DFT results

[r²SCAN-L] PuO2 [Fm-3m], Cl substituting for O, 1 in 16 (remark: doubtful): density of states within about 0.4 eV of the Fermi level = 0.852 states/eV per atom, spin polarisation near the Fermi level = 100 %
[GGA-PBEsol] tetragonal Ti3Fe2Ga(110) [P4/mmm], film thickness 6.2 Å: density of states within about 0.2 eV of the Fermi level = 0.886 states/eV per atom
[HISS] CdI2-type SiS2, 2D sheet, 3L: electron affinity = 4.72 eV
[WC] orthorhombic Sr3SSe2(010) [Immm], film thickness 9.2 Å: surface energy = 0.46 J/m2
[GGA-PBEsol] monoclinic TiGeN2O [Cc]: bulk modulus = 82 GPa
[r²SCAN+D3(BJ)] Zr4SnSe5Te5 [P3m1]: lattice constant a = 3.897 Å, lattice constant c = 32.44 Å
[GGA-PBEsol] SnGe5 [P21/m], (010) surface, 6.2 Å film, hydrogen-capped: ionization energy = 4.55 eV
[rev-vdW-DF2] Pt2Si3 [P63/mmc]: density of states within about 0.4 eV of the Fermi level = 0.301 states/eV per atom
[HSE] trigonal Ca2Pd6Sn(0001) [P-3m1], film thickness 11.9 Å: work function = 4.42 eV
[rVV10] orthorhombic ErSeI [Pmmn], 2D sheet, 2L (remark: not the ground state): ionization energy = 6.23 eV
[r²SCAN] monoclinic NbCr2Se6 [C2/m], 2D sheet, 1-layer: net moment = 0.60 μB/atom
[MACE-MPA-0+D3(BJ) (machine-learned potential)] orthorhombic In2S3 [Pbam], Se incorporated on the S sublattice (SeS) (site 2 of 3), 1 of 24 replaced: substitution energy = 0.21 eV